## NaAlH4 [I41/a, tetragonal], neutral H vacancy (VH), simulation box of 60 atoms
r2SCAN meta-GGA results
average outward breathing displacement of the defect's nearest neighbours: -0.052 Å
largest displacement of a host atom: 0.086 Å

## TaFePd14 [P4/mmm], neutral Fe-on-Pd antisite (site 4 of 5), 32-atom cell
DFT (PBEsol) results
average outward breathing displacement of the defect's nearest neighbours: -0.031 Å
largest displacement of a host atom: 0.056 Å